Computed values

[rev-vdW-DF2] SiH₃CH₃ on Si-terminated PtSi(011) (cell axes b < a < c) pre-covered with 7.6 F/nm², slab area 1.58 × 10⁻¹⁴ cm² per cell (remark: the surface itself rearranges; the layer rearranges into a lower form than its reference; it may split as it lands; the layer has a lower arrangement that the search missed; may include a further rebuilding of the surface): shortest bond from adsorbate H to surface Pt = 1.92 Å, C-H bond length within the adsorbate = 1.10 Å, C-Si bond length within the adsorbate = 1.86 Å, longest Si-H bond length within the adsorbate = 1.59 Å